boron nitride (space group F4̄3m), under [100] uniaxial tensile stress / RPBE (remark: past the first instability in r2SCAN) / true stress σ at a tensile strain of 42.5% 172.3 GPa / true stress σ at a tensile strain of 45% 171.7 GPa / true stress σ at a tensile strain of 47.5% 170.0 GPa / true stress σ at a tensile strain of 50% 166.9 GPa